A surface Mg atom (bonded to 3 F and 2 O, and to O of the adsorbate; 0.6 Å below the adsorbate-free surface's top heavy atom; one of 3 alike) beside adsorbed atomic O on fluorinated MgO(111), with 13.1 bridging F per nm² (coverage 1.09 per nm²) was studied in HSE06 ΔSCF on r2SCAN+rVV10 geometries (remark: its lab check passed, but had no case like this; its calibration, in a metal, may not carry over; a bond of the surface opens), where its core-level Mg 2p3/2 binding energy (from the vacuum level of the adsorbate-free surface, calibrated to one measured line) equals 57.15 eV.